Calculated properties

Task: estimate the r2SCAN+rVV10 result for ordered SnS<sub>0.5</sub>Se<sub>1.5</sub> (space group P-6m2, hexagonal) (lattice fixed to that of W<sub>2</sub>SSe<sub>3</sub>).
Answer: computed bandgap energy 0.00 eV

Q: What does DFT (PBEsol) give for the barium calcium titanium oxide BaCaTi<sub>2</sub>O<sub>6</sub> (space group Pmm2, orthorhombic)?
A: The computed bandgap energy is 1.95 eV.

Q: What does DFT (PBE) give for intermetallic FeNi<sub>2</sub> (space group Cmmm, orthorhombic) ((100) in-plane biaxial strain of +1.5%, no out-of-plane cell relaxation)?
A: The computed bandgap energy is 0.00 eV.

Task: estimate the DFT-LDA result for MnCdSSe (space group R3m, rhombohedral) (remark: not the ground state).
Answer: computed bandgap energy 0.00 eV

Task: estimate the optB88-vdW result for an isolated sheet of zirconium disulfide.
Answer: computed bandgap energy 1.19 eV

Task: estimate the HSE06@PBE result for the barium calcium molybdenum oxide Ba<sub>2</sub>CaMoO<sub>6</sub> (space group I4/m, tetragonal).
Answer: computed bandgap energy 4.09 eV

Task: estimate the DFT (PBEsol) result for the indium iron oxide InFeO<sub>3</sub> (space group P6<sub>3</sub>/mmc, hexagonal) (under biaxial strain of -2% in the (0001) plane).
Answer: computed bandgap energy 0.00 eV

Task: estimate the DFT-LDA result for MgAl2CGe (space group P3m1) (-1.2% uniaxial strain along [0001]).
Answer: computed bandgap energy 0.00 eV

Q: What does DFT (PBE) give for zincblende silver chloride?
A: The computed bandgap energy is 1.29 eV.
Experiment gives AgCl (rock-salt, Fm-3m) a band gap of 3.2 eV (300 K, indirect).

Q: What does HSEsol give for lithium chromate (space group Cmcm, orthorhombic)?
A: The computed bandgap energy is 3.83 eV.

Q: What does HSE06@PBE give for lithium metasilicate (space group Cmc2<sub>1</sub>, orthorhombic)?
A: The computed bandgap energy is 7.07 eV.

Task: estimate the PBE+D3(BJ) result for ordered MoSe<sub>0.5</sub>Te<sub>1.5</sub> (space group P3m1, trigonal).
Answer: computed bandgap energy 0.44 eV